Compound & Space group & Method & Remark & ΔE$_{f}$ [eV per atom] \\
\hline
Sc$_{3}$CuP$_{2}$Te$_{2}$ & P-4m2, #115 & BLYP & doubtful: it includes the strain energy of another functional's geometry & -0.93 \\
Hg$_{4}$STe$_{3}$ & R3m, #160 & DFT-LDA & doubtful: it includes the strain energy of another functional's geometry & -0.12 \\
TiSiC$_{2}$ & Pmc2$_{1}$, #26 & DFT (PBEsol) & doubtful: it relaxed to a cell whose proportions differ from the given one's by over 8% & -0.14 \\
ZnGe3O4 & Pmm2 & r2SCAN meta-GGA & doubtful: it includes the strain energy of another functional's geometry & -1.10 \\
InPS$_{2}$Se$_{2}$ & P1, #1 & PET-MAD-S 1.6 (machine-learned potential) & - & -0.44 \\
Al$_{4}$BAs$_{3}$Sb$_{2}$ & R3m, #160 & MS-PBEl & doubtful: it includes the strain energy of another functional's geometry & -0.09 \\
beta-Cr$_{2}$P$_{2}$O$_{7}$ & - & HSE06 hybrid DFT & not the ground state & -2.27 \\
CaZnO2 & Cmcm & r2SCAN+rVV10 & - & -2.41 \\
Cs2NaLiMn2Te4 & C222 & r2SCAN+rVV10 & not the ground state & -1.04 \\
InAgMg$_{2}$Se$_{4}$ & Cm, #8 & r2SCAN meta-GGA & - & -0.98 \\
In$_{5}$As$_{3}$Sb$_{2}$ & R3m, #160 & r2SCAN+D3(BJ)+SOC & - & -0.28 \\
Bi$_{2}$InSc$_{3}$O$_{4}$ & Amm2, #38 & DFT (PBEsol) & - & -2.20 \\
Cu$_{7}$Co & Fmmm, #69 & HSE06 hybrid DFT & - & 0.00 \\
Ti$_{4}$Ta$_{2}$C$_{3}$ & P3m1, #156 & DFT-LDA & doubtful: it includes the strain energy of another functional's geometry & -0.66 \\
TaBiS$_{4}$ & I4$_{1}$/a, #88 & r2SCAN+D3(BJ)-ATM & - & -0.72 \\
Sc$_{3}$KCs$_{2}$Te$_{6}$ & C2/m, #12 & r2SCAN meta-GGA & - & -1.47 \\
ZrSSe & P2$_{1}$/m, #11 & MS-PBEl & doubtful: it includes the strain energy of another functional's geometry & -1.47 \\
HfZrNb2Ge2 & I4mm & MACE-MPA-0 (machine-learned potential) & - & -0.67 \\
NbK$_{3}$S$_{4}$ & I-43m, #217 & r2SCAN+rVV10 & - & -1.48 \\
AuAg$_{3}$CsRbP$_{2}$ & Cm, #8 & DFT (PBEsol) & - & -0.20 \\
ZnPt$_{2}$ScLa & I-4m2, #119 & DFT-LDA & doubtful: it includes the strain energy of another functional's geometry & -0.93 \\
RbTlSe & F-43m, #216 & HSE06 hybrid DFT & - & -0.72 \\
CoRuW$_{6}$ & Pm-3, #200 & r2SCAN+rVV10 & - & 0.18 \\
CuCsC$_{2}$ & P4/mmm, #123 & r2SCAN meta-GGA & - & 0.17 \\
Sr$_{3}$BaS$_{4}$ & P4/mmm, #123 & PET-OMat-S (machine-learned potential) & - & -2.12 \\
LiNa2SbSeS3 & Cm & r2SCAN meta-GGA & - & -0.92 \\
Hf2IrPd & I4/mmm & r2SCAN meta-GGA & - & -0.83 \\
Hf$_{2}$ScN$_{3}$ & P-3m1, #164 & r2SCAN+SOC & - & -2.04 \\
K3Bi3TeS2Se3 & Cm & optB86b-vdW & - & -0.83 \\
Zn$_{2}$GaSbSO$_{5}$ & P1, #1 & r2SCAN meta-GGA & - & -1.41 \\
SnZn$_{4}$GeO$_{8}$ & F-43m, #216 & DFT-LDA & doubtful: it includes the strain energy of another functional's geometry & -1.75 \\
Zn$_{3}$HgS$_{2}$Se$_{2}$ & Pm, #6 & DFT-LDA & - & -0.65 \\